Computed values

At the r2SCAN on HSE06 geometries level, P on N's site next to interstitial N in wurtzite GaN (P63mc) (charge 0, spin 1/2, about Cs symmetry, nucleus: Ga with 3 N at 1.92 to 1.93 Å and 1 P at 2.17 Å, 2.17 Å from the atom with the most spin) (remark: the isotropic part lacks core polarization; in a test radical the isotropic part was over 25% off the all-electron value) shows an isotropic hf interaction constant a of ⁶⁹Ga of -59.5 MHz and a dipolar hyperfine coupling T(⁶⁹Ga) (A∥ = A$_{iso}$ + 2T) of -4.38 MHz.